DFT results

With GLLB-SC, we obtain for Pb3CdSe4 (space group C2/m, no. 12) (under biaxial strain of -1.5% in the (010) plane) a calculated direct band gap of 1.579 eV.
Calculations on RbSrCaO6I (space group R3, no. 146) with PBEsol yield a formation energy of -1.82 eV per atom.
With PBEsol, we obtain for LaRu2GeSi (space group I4mm, no. 107) a formation energy of -0.79 eV per atom.
With PET-OMat-S (machine-learned potential), we obtain for Sn3Ge2Si (space group P3m1) a polycrystalline shear modulus in the Voigt-Reuss-Hill approximation of 29.69 GPa, a polycrystalline Young's modulus (Hill) of 73.53 GPa, an elastic stiffness coefficient c11 of 91.60 GPa, an elastic stiffness coefficient c12 of 27.61 GPa, an elastic stiffness coefficient c13 of 21.59 GPa and an elastic stiffness coefficient c33 of 96.96 GPa.